Formula & Case & Functional & Remark & Lower bound on the orders of magnitude by which uptake is faster on Ru(0001) than on SiOCH at 250 °C & Lower bound on the orders of magnitude by which uptake is faster on Ru(0001) than on SiOCH at 350 °C & Upper limit of log10 of the uptake rate on Ru(0001) over that on SiOCH at 250 °C & Upper limit of log10 of the uptake rate on Ru(0001) over that on SiOCH at 350 °C \\
\hline
bare Ru(0001) versus methylated amorphous SiO2 (a model of SiOCH), with 2.8 Si-CH3 and 1.4 OH per nm² & initial uptake of tricarbonyl(2,3-dimethylbutadiene)ruthenium with no inhibitor, precursor at 10 Pa & transition-state theory on optB88-vdW//r2SCAN+rVV10 (no better than guessing on published processes) & r2SCAN+rVV10 missed its lab check on sticking probabilities; first steps on ideal surfaces, not a film's selectivity; one patch of a glass that a learned potential made; the limits are for a further step that takes 1 s or no time; the slab may have a lower form; this approach missed its lab check on selectivity; uptake on Ru(0001) may be too high; uptake on SiOCH may be too low & 9.7 & 9.2 & 11.5 & 11.7 \\